Compound & Symmetry & System & Theory & Remark & Result \\
\hline
gaseous AsH2Br & - & name: bromoarsine & binary-encounter-Bethe (BEB) theory on Hartree-Fock orbitals with an ωB97M-V threshold & not checked against measurements & peak value of the total electron ionisation cross-section Q$_{ion}$ 8.80 Å²; energy of the electron-impact ionisation cross-section maximum 59 eV \\
wz-GaN with a cation-site Y concentration of 8.33% & - & (0001) film at 0% biaxial strain, one quasi-random Ga44Y4N48 cell, uniform polarization reversal through the layered hexagonal structure & r2SCAN & the same calculation in r2SCAN+rVV10 missed its lab check; real films switch at far lower fields & theoretical intrinsic coercivity from the steepest slope of the polarization-reversal path, forward 40.7 MV/cm; backward-switching intrinsic E$_{c}$, from the steepest gradient of the energy–polarization path 40.7 MV/cm \\
In-Zn-O in the amorphous phase (In:Zn at. ratio 1:2) & - & O atom (neighbours In at 2.15 Å (which has 4 O), In at 2.17 Å (5 O), In at 2.23 Å (4 O); 4.99 Å from the defect) with the most spin in its sphere at an O vacancy (charge +1; the missing O was bonded to 2 In and 2 Zn; nearest metals Zn at 2.1 Å, Zn at 2.2 Å, In at 2.3 Å, In at 2.6 Å and Zn at 3.3 Å) & HSE06 on r2SCAN geometries & a learned potential made the glass; it may ionize in a larger cell; this form is never the stable one in HSE06 & site-projected s spin magnetisation (PAW sphere) 0.015 electrons; atomic p spin population (PAW sphere) 0.146 electrons \\
aqueous conversion of [Ta(CH4N2O)(OH)5] (octahedral, singlet, ligand bound by 1 carbonyl O) to [TaO(CH4N2O)(OH)3] (trigonal bipyramidal, singlet, ligand bound by 1 carbonyl O) & - & balanced by liquid water; ligand, in any protonation state: urea & ωB97M-V/SMD//B3LYP-D4 with no outer waters & not checked against measurements & ΔG° at 25 °C 10.4 kJ/mol \\
β-Si3N4 & P63/m & N on Si's site, in its lowest form at each charge & r2SCAN & not checked against measurements & (0/+1) donor level above the valence band 0.43 eV; shift per unit pressure of the (+1/0) defect level measured from the valence band edge, E$_{T}$ − E$_{V}$ 32 meV/GPa; pressure coefficient of the energy separation from the (+1/0) level up to the CBM -18 meV/GPa \\
amorphous In-Ga-Zn oxide (In:Ga:Zn = 2:1:1) & - & O atom (bonded to 2 Ga and 1 Zn; 3.63 Å from the defect) at interstitial H (charge -1; as a hydroxyl; nearest metals In at 2.6 Å, In at 2.6 Å, Ga at 2.6 Å, In at 3.0 Å and In at 3.1 Å) & HSE06 on r2SCAN geometries & such values missed their lab check; a learned potential made the glass; it may ionize in a larger cell; metals trap two of the electrons, and in HSE06 such forms are almost never as stable as charge +1; includes a lasting rearrangement of the glass & oxygen-17 quadrupolar coupling C_Q 4.55 MHz \\
InGaZnO$_{4}$ in a low-density amorphous state at 5.24 g/cm³ & - & O atom (bonded to 3 In and 1 Zn; 1.90 Å from the defect) at interstitial H (charge -1; as a hydroxyl; nearest metals Zn at 2.5 Å, In at 2.5 Å, In at 2.6 Å, Zn at 2.6 Å and In at 3.6 Å) & LAK on r2SCAN geometries & such values missed their lab check; a learned potential made the glass; metals trap two of the electrons, and in HSE06 such forms are almost never as stable as charge +1; includes a lasting rearrangement of the glass & oxygen-17 quadrupolar coupling C_Q 1.94 MHz \\
isolated neutral Cr–Hg atom pair & - & lowest electronic state found, relative to the separate atoms & scalar-relativistic Hartree-Fock & not checked against measurements & E$_{int}$ at R = 0.3 Å 10611.9 eV; E$_{int}$ at R = 0.35 Å 7065.0 eV; E$_{int}$ at R = 0.4 Å 4811.4 eV; E$_{int}$ at R = 0.45 Å 3387.9 eV; E$_{int}$ at R = 0.5 Å 2456.4 eV; E$_{int}$ at R = 0.6 Å 1352.3 eV \\
non-crystalline In–Ga–Zn oxide with [In]:[Ga]:[Zn] = 3:1:1 & - & O vacancy holding one H (charge 0; as H on metal; the missing O was bonded to 3 In and 1 Ga; nearest metals Ga at 1.6 Å, In at 2.3 Å, In at 2.5 Å, In at 3.6 Å and Ga at 3.8 Å) & LAK on r2SCAN geometries & not checked against measurements; a learned potential made the glass; it may ionize in a larger cell; this form is never the stable one in HSE06 & rms width of the whole ESR spectrum from In, Ga and H hyperfine coupling 148.1 mT; rms EPR linewidth ΔB$_{rms}$ (whole pattern, In, Ga and H hyperfine structure, top-contributing nucleus left out) 28.0 mT; participation ratio (PR) of the spin density as a fraction of a roughly 170-atom cell 0.029 \\
pristine rutile TiO$_{2}$(110) & - & N atom (in C6H18HfN3; bonded to 2 C and Hf; N-C 1.45 Å, N-Hf 2.04 Å) of the adsorbed product of the step Hf(NMe2)4 → Hf(NMe2)3* + NMe2*, coverage 0.87 per nm² & PBEsol ΔSCF on r2SCAN+rVV10 geometries & not checked against measurements; the product may have lower forms & N 1s ΔBE (ref.: N bound to 2 C and 1 Hf in gaseous Hf[N(CH3)2]4) 0.41 eV \\
bare Cu(100) & - & ordered monolayer of the alkyne C14H26 (R-C≡CH → RCC* + ½ H2, R = dodecyl), 5.26 molecules per nm², 2 per cell & BEEF-vdW on rev-vdW-DF2 geometries & this kind of calculation missed its lab check; such changes were mostly too negative & work-function modification Δϕ due to the coating -1.86 eV \\
monoclinic zirconium dioxide & - & Va$_\text{O}$-H$_\text{i}$ complex, charge 0, at a 3-fold site of O, C1 symmetry, atom: the defect's H, with 3 Zr and 2 O as neighbours & r2SCAN & the H fills the vacancy & on-site force constant along the stiffest axis (all other atoms fixed) 7.03 eV/Å²; on-site force constant along the intermediate principal axis (all other atoms fixed) 4.38 eV/Å²; self-force constant along the softest principal axis with the rest of the lattice frozen 1.33 eV/Å²; ΔZPE (H − D, harmonic approximation) 55 meV \\
Cr3Si-type Nb$_{3}$Si & - & r2SCAN structure & PBEsol & the lattice has imaginary phonons at 295 K in one or more functionals & average Fermi velocity 2.93 ×10⁵ m/s \\
HfO2/SiO2 on Si(001) (model 2) & - & O atom (bonded to 1 Si at 1.60 Å and 1 Hf at 1.94 Å with an angle of 104°; 0.5 Å into the amorphous SiO2 from the SiO2/HfO2 interface nearest the channel's upper face) in a stack & r2SCAN ΔSCF on HSE06 geometries & atoms' shifts narrowly missed their lab check; one small model of the interface & O 1s core-electron binding-energy shift ΔE$_{b}$ against the interior average of the amorphous SiO$_{2}$ on the top face of the channel -1.27 eV \\
cubic AlIn$_{3}$As$_{4}$ & P$\bar{4}$3m & Zn$_\text{i}$, an ordered alloy & HSE06 + a hydrogenic model with r2SCAN's band mass & a lower state may be missing; spin-orbit coupling matters here, and is left out; this method missed its lab check & (+1/+2) double donor level above the valence band 1.01 eV; (+1/+2) double donor level below the conduction band 0.02 eV; (0/+1) donor level above the valence band 1.04 eV; (0/+1) donor level below the conduction band 0.00 eV \\
gas-phase reaction V(NMe2)4 + HF → VF(NMe2)3 + HNMe2 & - & - & transition-state theory on ωB97M(2)//PBE0-D3(BJ) & not checked against measurements; the reactants first form a complex; the barrier from the reactants' complex may be much higher & log10(k$_{obs}$/s⁻¹) under pseudo-first-order conditions, 100 Pa co-reactant, 200 °C 6.1; log10(k$_{obs}$/s⁻¹) under pseudo-first-order conditions, 100 Pa co-reactant, 300 °C 5.5; log10(k$_{obs}$/s⁻¹) under pseudo-first-order conditions, 100 Pa co-reactant, 400 °C 5.1 \\
SiF$_{3}$I* → SiF$_{3}$* + I* on the Si-terminated tetragonal WSi$_{2}$(112) surface & - & - & r2SCAN+rVV10//rev-vdW-DF2 & not checked against measurements & ΔE$_{r}$ (each adsorbed species calculated separately) -1.60 eV \\
the reaction Ni(CH2CHCH2)Cp(g) + Si2H6(g) → NiSi2(s) + CpH(g) + CH3CHCH2(g) + 2 H2(g) & - & - & ωB97M-V with measured sublimation enthalpies and rev-vdW-DF2's formation energy of the solid & this method missed its lab check & ΔH$_{r}$ at 298 K -3.11 eV \\
loss of one H atom from adsorbed Ti(NH)F$_{2}$ to the N/Ti-terminated TiN(100) surface, leaving TiNF$_{2}$* and H* & - & - & harmonic transition-state theory on rev-vdW-DF2 & this method missed its lab check on barriers & log10 k$_{fwd}$ (s⁻¹) at 200 °C 0.3; log10 k$_{fwd}$ (s⁻¹) at 300 °C 2.3; log10 k$_{fwd}$ (s⁻¹) at 400 °C 3.7; base-10 logarithm of the per-site reverse rate constant in s⁻¹ at 300 °C and unit coverages 8.7 \\
thermal-mode ALD of CoAl, step 1 CoH(PF$_{3}$)$_{4}$, step 2 Al(C$_{2}$H$_{5}$)$_{3}$, on the CoAl(110) growth surface with both Al and Co in the terminating layer & - & doses: 10 Pa for 2 s then 100 Pa for 10 s, with 5 s purges & a mean-field microkinetic model on RPBE//rev-vdW-DF2 (worse than guessing on published processes) & this model missed its lab check; growth from the precursor alone may be false; no growth of CoAl, with solid C favoured; that may be false, as this functional puts deposition too far uphill & net areal density of Al atoms added per cycle at 100 °C 0.00 atoms/nm²; net areal density of Co atoms added per cycle at 100 °C 0.00 atoms/nm²; net areal density of Al atoms added per cycle at 200 °C 0.00 atoms/nm²; net areal density of Co atoms added per cycle at 200 °C 0.00 atoms/nm² \\
gas-phase reaction PH2(NiPr2) → PH + HNiPr2 & - & - & ωB97M-V//PBE0-D3(BJ) & not checked against measurements; the products need a change of spin & enthalpy of activation, ΔH‡, at T = 298 K for one step 215.0 kJ/mol; Δ‡G (one step, 298 K, 1 bar) 216 kJ/mol; Δ‡G (one step, 500 K, 1 bar) 215 kJ/mol; Δ‡G (one step, 700 K, 1 bar) 215 kJ/mol \\
COH(a) → CO(a) + H(a) on the Mo(110) facet & - & - & rev-vdW-DF2 & this method missed its lab check & intrinsic activation energy of the surface step, from the adsorbed reactant 0.88 eV \\
gaseous IrS3 & - & name: iridium trisulfide & ωB97M-V//ωB97X-D3(BJ) & not checked against measurements; unsure, as CCSD(T) disagrees; the double hybrid and the other functionals disagree; spin-contaminated & vertical IE 8.81 eV \\
SiO2 on Si(110) & - & Si atom (bonded to 1 H at 1.52 Å, 1 O at 1.72 Å and 3 Si at 2.35 to 2.43 Å; bonded to the added H; 0.5 Å into the Si from the interface) at interstitial H (charge -1; 0.1 Å into the Si from the interface) in a stack & PBEsol ΔSCF on HSE06 geometries & atoms' shifts narrowly missed their lab check; one small model of the interface; the frozen core made Si's shifts 12% too large in test molecules & Si 2p core-level shift relative to the same atom in the defect-free structure -0.84 eV; Si 2p binding-energy shift excluding final-state screening, vs. the same atom with no defect -0.86 eV; Si 2p ΔBE, final-state part (with defect minus without, same atom) 0.02 eV \\